1. hydrogen-terminated Si(001)-2×1 surface with SB steps in the non-rebonded configuration, reaction GeH4(g) + H* → GeH3* + H2(g) (exchange with a surface group; the molecule's Ge atom gives one of its own H atoms to the leaving group, and takes the surface's) at a surface Si atom at a step's edge, in-plane supercell area 4.73 nm²: ωB97M-V//r²SCAN+rVV10 (remark: not checked against measurements; the saddle covers only part of the step) activation barrier (from the adsorbed state) 2.25 eV, transition-state energy (relative to the separated reactants) 1.98 eV, reverse barrier (from the adsorbed products) 2.15 eV, overall barrier (largest rise from any state to a later one, desorption included) 2.25 eV
2. OH-covered amorphous SiO2 (4.1 nm⁻²), etch step (*O)2SiF2 + HF(g) → (*O)SiF3 + *OH (HF breaking the Si-O back bond; once the site has reacted with 1 HF), site with one Si atom initially bonded to two F (1.57, 1.58 Å) and two O (1.59, 1.61 Å), 1.45 nm² surface cell: ωB97M-V//r²SCAN+rVV10 (remark: r2SCAN+rVV10 missed its lab check on barriers; one patch of a glass that a learned potential made; one site of one small amorphous model; the surface is metastable, as it has a lower form) activation barrier (from the adsorbed state) 1.43 eV, transition-state energy (relative to the separated reactants) 0.82 eV, reverse barrier 1.44 eV